V$_2$Mo$_5$(001) surface in C2/m, 6.8 Å thick film
functional: r²SCAN+rVV10+SOC
calculated energy band gap: 0.00 eV

aluminium oxychloride, neutral Al monovacancy (VAl) in a sheet, 24 atoms per supercell, pure elements as reference
functional: DFT-r2SCAN
defect formation enthalpy ΔH$_f$: 11.15 eV

V$_3$Si$_2$ in P4/mbm
functional: DFT-PBEsol
average DOS within approximately ±0.2 eV of the Fermi level: 0.908 states/eV per atom

Ti$_6$TaIn$_5$ in Cmmm
functional: DFT-r2SCAN
unit-cell parameter a: 4.321 Å
unit cell dimension b: 13.17 Å
cell length c: 7.890 Å